Calculated properties

LDA (VWN) gives In2SeS (space group #164) a computed smallest valence-to-conduction band gap at the same k-point of 0.331 eV. HSE06 predicts that WV2MoO10 (tungsten vanadium molybdenum oxide) (space group #81) (-1% uniaxial strain along [100]) has a computed electronic band gap of 2.64 eV.